r²SCAN gives cesium lutetium gallium fluoride (CsLuGaF7) in Amm2 a ρ of 5.651 g/cm³, an average nearest-neighbour interatomic distance of 2.116 Å, an a-axis lattice constant of 4.148 Å, a b-axis length of 6.535 Å, a lattice parameter c of 11.07 Å and an average nearest-neighbor distance at the 7-coordinate Ga site of 2.027 Å. PBEsol gives lanthanum cobalt germanide (LaCo2Ge2) in I4/mmm a density of states N(E) averaged over approximately E_F ± 0.2 eV of 0.875 states/eV per atom, an unscreened plasma energy averaged over polarisation directions of 3.834 eV, a free-carrier plasma energy in the ab plane of 3.005 eV, a c-axis Drude plasma frequency of 5.102 eV, a product of resistivity and electron mean free path, averaged over directions of 13.75 10⁻¹⁶ Ω m² and a resistivity–mean free path product in the basal plane of 19.26 10⁻¹⁶ Ω m².